- H3OBr, neutral H vacancy in a sheet, 35-atom cell: LDA net μ_spin per cell 1 μ_B, largest on-site spin moment 0.624 μ_B
- TmC3O6H3 in R3m, S atom occupying an O lattice site (3-fold site), 16.7% S substitution: HSE06 net μ_spin per cell 2 μ_B, largest on-site spin moment 1.984 μ_B
- Li2SrTa2O7 in I4/mmm, F atom occupying an O lattice site (5-fold site), substitution level 1/14: DD-RSH-CAM (remark: doubtful) net μ_spin per cell 0.000 μ_B, largest on-site spin moment 0.000 μ_B
- tetragonal SrMoO4, Co atom occupying a Mo lattice site, 12.5% Co substitution: r2SCAN (remark: doubtful: the run may have ended in a false, metastable or unconverged electronic or spin state) net μ_spin per cell 3 μ_B, largest on-site spin moment 1.754 μ_B
- hexagonal WO3 in P6/mmm, Hf atom occupying a W lattice site, 16.7% Hf substitution: LDA (remark: doubtful: the moment doesn't fit the electron count, so bands are partly filled on this k-mesh) net μ_spin per cell 1.018 μ_B, largest on-site spin moment 0.057 μ_B
- NaBC in P63/mmc, Sr substituting for Na, 7.14% Sr: mTASK (remark: doubtful) net μ_spin per cell 0.125 μ_B, largest on-site spin moment 0.016 μ_B
- CaBiS2Br in C2/m, As atom occupying a S lattice site (4-fold site), substitution level 1/12: PBEsol net μ_spin per cell 1 μ_B, largest on-site spin moment 0.474 μ_B
- Ba3SiO5 in I4/mcm, Ir atom occupying a Si lattice site, substitution level 1/4: PBEsol+SOC net μ_spin per cell 1.021 μ_B, largest on-site spin moment 0.562 μ_B, max. abs. orbital moment on a single atom 0.837 μ_B
- La2YLu3O9 in P3m1, Sr atom occupying a Lu lattice site (site 2 of 3), substitution level 1/9: r²SCAN+D3(BJ) net μ_spin per cell 1 μ_B, largest on-site spin moment 0.175 μ_B
- In2S3, Br atom occupying a S lattice site (site 3 of 3) in a sheet, substitution level 1/12: vdW-DF2 (remark: doubtful) net μ_spin per cell 0.310 μ_B, largest on-site spin moment 0.057 μ_B
- InGaSe2 in P-6m2, Pb substituting for Ga (next to 1 In and 3 Se), 1 in 12: HSE06+D3(BJ) (remark: doubtful) net μ_spin per cell 1 μ_B
- KBa2O6I in R-3, neutral F interstitial, supercell of 30 atoms: r2SCAN net μ_spin per cell 1 μ_B, largest on-site spin moment 0.517 μ_B